Computed values

Q: What does DFT-HSE06 give for RaPtBr5Cl (Cm)?
A: The mixing energy relative to RaPtCl<sub>6</sub> and RaPtBr<sub>6</sub> in the R-3m structure is 1.450 meV atom⁻¹.

Task: estimate the PET-OMat-S (machine-learned potential) result for a Pd<sub>Cu</sub> center in Ni<sub>2</sub>CuAl<sub>3</sub> (P4/mmm) (substituted fraction x = 1/4).
Answer: substitution energy E<sub>sub</sub> -1.28 eV

Q: What does r2SCAN+rVV10 give for Sc<sub>3</sub>SnO (1 0 0) (P4/mbm) (6.2 Å thick layer)?
A: The electronic density of states near the Fermi level (within about 0.2 eV) is 0.886 states/eV per atom.

Q: What does PET-MAD-S 1.6 (machine-learned potential) give for Ir<sub>7</sub>Rh<sub>2</sub> (11-20) (P-31m) (4.7 Å thick layer)?
A: The E<sub>surf</sub> is 2.91 J m-2.

Task: estimate the DFT-PBEsol result for In<sub>6</sub>Ga<sub>3</sub>BP<sub>4</sub>As<sub>6</sub> (C2) (remark: doubtful: it relaxed to a cell whose proportions differ from the given one's by over 8%).
Answer: volume 23.7 Å³ per atom

Task: estimate the DFT-HSE06 result for a Pd<sub>Ti</sub> center (5-fold site) in bronze-phase TiO<sub>2</sub> (substituted fraction x = 1/12).
Answer: substitution energy E<sub>sub</sub> 9.67 eV

Q: What does HSE12 give for rhombohedral Po (10-10) (12.4 Å thick layer) (remark: doubtful)?
A: The work function φ is 4.28 eV.

Task: estimate the DFT-HSE06 result for Cu substituting for Ni (site 1 of 3) in Zr8Ni3Au (C222) (1 in 9) (remark: doubtful: it includes the strain energy of another functional's geometry).
Answer: substitution energy E<sub>sub</sub> 0.75 eV

Q: What does HISS give for Sc<sub>4</sub>C<sub>2</sub>F (11-20) (R-3m) (6.6 Å thick layer)?
A: The calculated band gap E<sub>g</sub> is 0.00 eV.

Q: What does SOGGA give for ScTi3Co4Ni4 (Cm)?
A: The electronic density of states near the Fermi level (within about 0.4 eV) is 1.278 states/eV per atom, the spin polarization P close to the Fermi level is -18.27 % and the largest local magnetic moment (spin contribution) is 0.798 μ_B.

Q: What does EV93 give for VMn<sub>2</sub>Zn (P4/mmm) (remark: doubtful)?
A: The calculated band gap E<sub>g</sub> is 0.00 eV.

Task: estimate the PBEsol+DMFT result for a substitutional Ta impurity at the Ba site in barium nickel trioxide (BaNiO3) (P63mc) (1 in 6).
Answer: largest long-lived d-shell local moment in the paramagnetic state 0.993 μ_B and maximum short-time (τ = 0) d-shell moment 1.345 μ_B